| crystal | system | functional | remark | effective correlation energy U [eV] |
|---|---|---|---|---|
| one N atom replacing one O atom in amorphous In-Ga-Zn oxide (In:Ga:Zn atomic ratio 1:4:1) | O site, originally CN = 3 with r(O–Ga) = 1.83, 1.87 Å and r(O–In) = 2.25 Å | HSE06 (relaxed in HSE06) | a learned potential made the glass; not checked against measurements, and a related check on crystals missed; one site in one model | 0.77 |